First-principles data

* initially bare TiN(100), after adsorbing 8.4 S per nm², 0.71 nm² cell: r2SCAN+rVV10 (remark: a rebuilt layer, which a real surface needn't reach; the slab may be too thin) avg. Bader partial charge, added S on 3 Ti -0.91 e, mean S-Ti bond distance for added S coordinated to 3 Ti 2.433 angstrom
* GaN(10-10), with one NH2 on each top Ga and one H on each top N, after adsorbing 6.1 HCl per nm², 0.99 nm² cell: r2SCAN+rVV10 avg. Bader partial charge, added H on 1 N 0.45 e, mean H-N bond distance for added H coordinated to 1 N 1.042 angstrom